Q: What does LDA give for a germanium-on-aluminum substitution (Ge_{Al}) in AlV7 in R-3m, no. 166 (on 1 of 4 sublattice sites)?
A: The density of states within about 0.4 eV of the Fermi level is 1.330 states/eV per atom.

Q: What does rVV10 give for a neutral molybdenum-site vacancy (VMo) (site 3 of 3) in Mo3WS2Te6 in Cm, no. 8 (pure-element reservoirs, 24-atom supercell)?
A: The defect formation energy is 2.59 eV.